Computed values

compound, space group, system, theory, remark, result
RuP3, #2, "missing P atom, site 2i at 0.16 0.78 0.34", HSE, further charges may be stable, (0/+) thermodynamic transition level above the valence band edge 0.91 eV; donor ionization energy (0/+) 1.02 eV; acceptor ionization energy (-/0) 1.17 eV; (-/0) thermodynamic transition level below the conduction band edge 0.75 eV; (2-/-) thermodynamic transition level above the valence band edge 1.55 eV; (2-/-) thermodynamic transition level below the conduction band edge 0.38 eV
Ti2MgO4, #88, "(110) surface plane, top layer a half-occupied layer of Mg, then O", r2SCAN+U, -, perpendicular relaxation of the outermost magnesium atoms away from the slab's central plane -0.02 angstrom